First-principles data

SrHfMo2P6 (Pma2), +1.5% biaxial strain in the (001) plane
functional: PET-OMAD-S (machine-learned potential)
total energy per atom referenced to zero strain: 5.261 meV per atom
average in-plane stress (σxx + σyy)/2 (tensile > 0): 3.210 GPa